Simulation summary

compound	space group	system	method	remark	vacuum work function [eV]
ZrCr2S4	C2/m, monoclinic	(0 0 1) surface plane, thickness t = 16.2 Å	HSE	-	4.67
TaSmNaKO5	P4/nmm, tetragonal	(1 0 0) surface plane, thickness t = 8.5 Å	GGA-PBEsol	doubtful: the cells may differ in a second way, such as a distortion that only some of them made, so their differences needn't come from the stated change	2.86